r2SCAN, contact part run on Li2FeInO4 (I-4m2) finished: Fermi contact hyperfine field at Fe = 29.1 T
r2SCAN, contact part run on LaFeRhSi₂ (P4/nmm), element: Fe finished: Fermi contact hyperfine field at Fe = 5.5 T